First-principles data

[RPBE//r2SCAN+rVV10] Si(111), with one H on each top Si atom, etch step (*Si)SiF3 + HF(g) + HF(g) → *SiH + HF(g) + SiF4(g) (HF breaking the last Si-Si back bond, with a second HF as the proton's relay; once the site has reacted with 2 HF), 1.15 nm² cell (remark: not checked against measurements): co-adsorption energy of both molecules before reaction (negative if bound) = -0.26 eV, reaction energy (from the separated reactants to the separated products) = -1.99 eV, reaction energy (from the separated reactants to the adsorbed products, before desorption) = -1.76 eV, desorption energy of both gaseous products = -0.23 eV
[HSE06-D3(BJ)//r2SCAN+rVV10 with a ωB97M-V cluster correction] amorphous SiO2 with a surface Si-CH3 density of 4.1 nm⁻², etch step (*O)2Si(CH3)2 + HF(g) + HF(g) → (*O)2SiF(CH3) + CH4(g) + HF(g) (HF replacing CH3, with a second HF as the proton's relay), at the Si that starts bonded to O at 1.64, O at 1.65, C at 1.84 and C at 1.85 Å, whose 1.85 Å bond breaks, 1.45 nm² cell (remark: not checked against measurements; one patch of a glass that a learned potential made; one site of one small amorphous model): co-adsorption energy of both molecules before reaction (negative if bound) = -0.82 eV
[HSE06-D3(BJ)//r2SCAN+rVV10] fluorinated monoclinic ZrO2(-111), with 18.0 F per nm², etch step *ZrF5 + *O + HF(g) + HF(g) → *ZrF5-F + *O-H + HF(g) (HF splitting its H-F bond over ZrF5 and O, with a second HF as the proton's relay), 1.33 nm² cell (remark: not checked against measurements; the surface is metastable, as it has a lower form): co-adsorption energy of both molecules before reaction (negative if bound) = -1.35 eV
[HSE06-D3(BJ)//r2SCAN+rVV10 with a ωB97M-V cluster correction] Ge(110):H (1 H per top Ge), etch step (*Ge)(*GeH)2GeH + HF(g) + NH3(g) → (*Ge)(*GeH)2GeF + H2(g) + NH3(g) (HF replacing H, with NH3 as the proton's relay), 1.36 nm² cell (remark: not checked against measurements): co-adsorption energy of both molecules before reaction (negative if bound) = -0.81 eV, reaction energy (from the separated reactants to the separated products) = -0.32 eV, reaction energy (from the separated reactants to the adsorbed products, before desorption) = -0.63 eV, desorption energy of both gaseous products = 0.31 eV